First-principles data

K2SCl6 (space group Fm-3m, No. 225); PBEsol; softest optical mode frequency at q = 0 (negative if unstable) 15.72 cm-1; average high-frequency dielectric constant 3.898; directionally averaged long-wavelength refractive index 1.974; birefringence (n_e − n_o) 0.000
cubic FeBaO3 (space group Pm-3m, No. 221); r2SCAN (remark: doubtful); softest optical mode frequency at q = 0 (negative if unstable) 49.23 cm-1
NiCoIr2 (space group I-4m2, No. 119); PET-OMat-S (machine-learned potential); softest optical mode frequency at q = 0 (negative if unstable) 136.5 cm-1
Ag5MgSr (space group I-4m2, No. 119); PET-MAD-S 1.6 (machine-learned potential); softest optical mode frequency at q = 0 (negative if unstable) 67.91 cm-1